Q: What does HSE06+D3 give for orthorhombic AgPbI3 in Cmc21 (remark: with a line 71% as strong at 52 cm⁻¹)?
A: The frequency of the highest-intensity Raman-active mode at the HSE06 level is 130 cm^-1.

Q: What does HSE06 hybrid DFT give for MgZrO3 in R-3?
A: The frequency of the highest-intensity Raman-active mode at the HSE06 level is 668 cm^-1, the absolute Raman efficiency of the dominant line above 50 cm⁻¹ at the HSE06 level is 71.7 10⁻⁹ per cm and steradian, the total Raman scattering efficiency above 50 cm⁻¹ (HSE06, LO modes excluded) is 220.6 10⁻⁹ per cm and steradian, the HSE06 area fraction of the strongest peak in the Raman spectrum is 32 % and the highest zone-centre vibrational wavenumber from HSE06, excluding the LO shift is 668 cm^-1.

Q: What does HSE06+D3 give for orthorhombic InSbS in Pnma (remark: relaxed again to a volume 9% smaller than its try's, with a line 90% as strong at 193 cm⁻¹)?
A: The frequency of the highest-intensity Raman-active mode at the HSE06 level is 175 cm^-1.